[r2SCAN+U with independent particles and HSE06's gap] CoZr4(AsO4)6 [R-3], gap: HSE06, wavelength: 589, thickness: 500: optical absorption coefficient α at 589 nm = 0.00 per μm, photovoltaic efficiency limit for an absorber thickness of 500 nm = 0.0 %, high-frequency dielectric constant ε∞ in the independent-particle approximation = 2.99, Abbe number = 44.7